Pt4Ni3PdSi8 (Pm, no. 6) / AM05 (remark: doubtful: it includes the strain energy of another functional's geometry) / energy of mixing ΔE_mix (reference states: PtNiSi2 and PtPdSi2, both in space group Pm): -4.530 meV per atom